At the rev-vdW-DF2 level, the transition state for diffusion of F into the ferromagnetic Co(0001) surface (θ_F = 2.1 atoms/nm², between the lowest energy minima in the depth ranges 0–2.15 Å and 2.15–4.3 Å) shows a F Bader charge of -0.72 e.
According to r2SCAN on r2SCAN+rVV10 geometries, an F atom (bonded to C; F-C 1.37 Å; one of 4 alike) of intact adsorbed hexafluorobutadiene on bare Ge(100), with buckled dimers (p(2×2)) (coverage 0.78 per nm²) has a ground-state Bader charge of F of -0.67 e, a Bader charge of F with the core hole (hole charge included) of 0.04 e, an increase in the adsorbate's Bader electron population with the core hole (an overestimate of the charge transfer) of 0.34 and a spread of initial-state F 1s binding-energy shifts over like sites (maximum minus minimum) of 0.40 eV.